Calculated properties

| Formula | Symmetry | System | Functional | Distance from Sn to its nearest atom (in the bulk, charge +1) [Å] | Löwdin charge of Sn (in the bulk, charge +1) [e] |
|---|---|---|---|---|---|
| GaAs | F-43m, cubic | Ga-site Sn at the Ga-core Frank partial dislocation of vacancy character, b = 1/3⟨111⟩, ξ = ⟨110⟩, SF plane (111), best core geometry from the search, supercell length 16.0 Å per defect along the line | r2SCAN meta-GGA | 2.60 | 0.50 |